At the DFT-r2SCAN level, BaSr2TiO5 (P4/mmm) shows a density of 5.28 g/cm³, an energy relative to competing phases of 39 meV/atom and a cohesive energy of 5.93 eV atom⁻¹.
According to r2SCAN, Zn-doped SiGe (23% Ge, [Zn] = 10^19 cm⁻³) grown at 700 °C has a log₁₀ of the hole density in cm⁻³ of 18.51, a log10 of the compensating charge concentration in cm⁻³ of 13.94 and a thermodynamic supersaturation of 0.687 eV.
According to DFT-r2SCAN, a (111)-oriented BaPtP surface (P213, No. 198) has a surface energy γ of 0.82 J m-2.
According to PBEsol, Si: silicon with 2 Al and 1 As added, and 1 Si removed, in charge state +2, structure 853d1c has an energy relative to the initial configuration of 0.22 eV.
At the DFT-PBE level, the dimerized HS–Si(O)–S–Si–Cl surface shows a ΔE(strain + steric) of 1.61 eV per dimer and an ionisation potential of 5.19 eV.
In the lab, ZrTe2 (P-3m1) shows a density of 6.38 g/cm³ and a cohesive energy of 4.58 eV per atom (heats of formation). At the r2SCAN+rVV10 level, CdI2-type ZrTe2 shows a density of 6.20 g/cm³, an energy relative to competing phases of -72 meV/atom, a cohesive energy of 4.72 eV atom⁻¹ and a N(E_F) of 0.20 per eV per atom.
At the DFT-PBE level, a (10-10)-oriented LaZrOs4 surface (P63mc, No. 186) shows a workfunction of 3.10 eV.
At the r2SCAN level, GaSb, doped with 10^19.27 cm⁻³ Zn, grown at 400 °C with anion share 0.5 (remark: an upper limit) shows a log10 of the compensating charge concentration in cm⁻³ of 12.
According to r2SCAN+rVV10, Ir4Cd2B3 (Imm2, No. 44) has a cell volume per atom of 13.0 Å3/atom.
At the DFT-PBE level, VMo (P4/nmm, No. 129) shows a ΔH_f of -0.10 eV atom⁻¹.
According to DFT-PBE, a (101)-oriented Th2Hg surface (I4/mcm, No. 140) has a workfunction of 3.39 eV.
At the DFT-r2SCAN level, the (100) surface of NaNi2Ga (Fm-3m) (another cut) shows a surface energy γ of 1.15 J m-2.